DFT results

Crystal, Space group, System, Functional, Remark, Result
IrO2, No. 136, "Pt_O, chemical-potential range limited by precipitation of the pure elements or by vacancies forming spontaneously, without other compounds as competing phases", optB86b-vdW on r2SCAN geometries, not checked against measurements, "solution energy (Ir-rich, Pt from bulk Pt) 5.33 eV; solution energy (O-rich, Pt from bulk Pt) 6.74 eV"
monoclinic Ga2O3, -, "Li_Ga-V_O associate, charge +1, spin 1/2, on the Ga site with 4 O at a mean 1.84 Å and the O site with 3 Ga at a mean 1.91 Å, about C1 symmetry, nucleus: Ga with 4 O at 1.83 to 1.86 Å, 3.34 Å from the atom with the most spin", DD-PBE0 on HSE06 geometries, -, quadrupole coupling eQVzz/h of ⁶⁹Ga 17.1 MHz; net spin on the atom (in its Voronoi cell) -0.002 electrons